Computed values

Crystal & Case & Theory & Remark & Result \\
\hline
tetragonal (P42/nmc) phase of HfO₂ doped with Eu on 12.5% of cation sites, with 3.12% of the O sites vacant for charge compensation & stress-free, one quasi-random Hf28Eu4O62 cell & LDA & the same calculation in r2SCAN+rVV10 missed its lab check; the tetragonal cell is distorted, and is tetragonal only on average & mean static k value at fixed strain 34.3; lowest principal static dielectric constant at constant strain 28.7; intermediate principal value of the clamped static dielectric tensor 34.8; largest principal static relative permittivity ε^S 39.4 \\
P42/nmc tetragonal ZrO₂ containing 3.12% silicon on the metal sites & stress-free, one quasi-random Zr31SiO64 cell & LDA & the same calculation in r2SCAN+rVV10 missed its lab check & mean static k value at fixed strain 34.0; lowest principal static dielectric constant at constant strain 24.9; intermediate principal value of the clamped static dielectric tensor 38.4; largest principal static relative permittivity ε^S 38.7 \\
anatase TiO2 with 2 Al for Ti and 1 O vacancy in 8 formula units & lowest arrangement found, (001) film at +2% biaxial strain, space group P-1, the ideal anatase cell's axes a ≤ b, single domain at 0 K and fixed strain & r²SCAN+rVV10 with PBEsol's Born charges and ε∞ & this method missed its lab check & ⟨εs⟩ 18.4; static k value in the film thickness direction 17.4; static dielectric constant ε0 in the a direction 16.4; b-axis static k value 21.5; static εr along c 17.4 \\
HfO₂:Ti (Pca2₁, Ti on 6.25% of cation sites) & (001) film at -1% biaxial strain, one quasi-random Hf30Ti2O64 cell & LDA & not checked against measurements & mean static k value at fixed strain 21.9; static dielectric constant normal to the film at fixed strain 21.7; orientationally averaged ε∞ 5.32; εaa(0) at fixed strain, a being the long axis 19.7; static dielectric tensor component ε22 at constant strain 24.2; ε33^S (static, polar axis c) 21.7 \\
monoclinic P21/c Hf₀.₅Zr₀.₅O₂ & clamped to the polar phase's (111) plane at +2% biaxial strain, in its own lowest orientation, one quasi-random Hf16Zr16O64 cell & r2SCAN & not checked against measurements & mean static k value at fixed strain 20.1; static permittivity normal to the film at fixed strain, with its long axis at about 55° to the film's normal, its twofold axis at about 55° to the film's normal and the normal within its obtuse angle 20.9; orientationally averaged ε∞ 4.85; lowest principal static dielectric constant at constant strain 16.6; intermediate principal value of the clamped static dielectric tensor 21.4; largest principal static relative permittivity ε^S 22.3 \\
tetragonal (P42/nmc) ZrO2 with Al on 12.5% of the cation sites, Si on 6.25% of the cation sites and compensating vacancies on 3.12% of the O sites & stress-free, one quasi-random Zr26Al4Si2O62 cell & r2SCAN & the same calculation in r2SCAN+rVV10 missed its lab check & mean static k value at fixed strain 39.5; lowest principal static dielectric constant at constant strain 20.3; intermediate principal value of the clamped static dielectric tensor 35.8; largest principal static relative permittivity ε^S 62.4 \\
Gd-substituted polar orthorhombic HfO₂ with Gd on 12.5% of cation sites and 3.12% of the O sites vacant to compensate it & (001) film at +2% biaxial strain, one quasi-random Hf28Gd4O62 cell & LDA & not checked against measurements & mean static k value at fixed strain 23.6; static dielectric constant normal to the film at fixed strain 24.5; orientationally averaged ε∞ 5.02; εaa(0) at fixed strain, a being the long axis 20.6; static dielectric tensor component ε22 at constant strain 25.6; ε33^S (static, polar axis c) 24.5 \\
rutile TiO₂/HfO₂ (100) superlattice & 3 and 3 cation planes in turn, stress-free, space group P2, the ideal rutile cell's axes, single domain at 0 K and fixed strain & PBEsol & the same calculation in r2SCAN+rVV10 missed its lab check; the cell is polar, so this may be a frozen ferroelectric's response; undoped rutile TiO2 comes out much too soft & ⟨εs⟩ 38.2; static dielectric constant perpendicular to the layers 38.0; static dielectric constant ε0 in the a direction 38.0; b-axis static k value 44.2; static εr along c 32.6 \\